DFT results

Crystal & Case & Functional & Remark & Si-H Wiberg bond order (bond to the leaving group) & Intrinsic atomic orbital charge on the central Si [e] & Intrinsic atomic orbital charge on the leaving H [e] \\
\hline
the second transition state in the aqueous oxidation of the Si-H bond of Si(SiH3)3-H (a cluster model of silicon) by HO2⁻ & no further explicit waters, etchant at 1 mol/L, multistep oxidation; at this point: H-O forms, Si-H breaks and O-O breaks & ωB97M-V/SMD//B3LYP-D4 & probably too high, as this functional overestimates saddles with a long O-O bond & 0.54 & 0.43 & -0.08 \\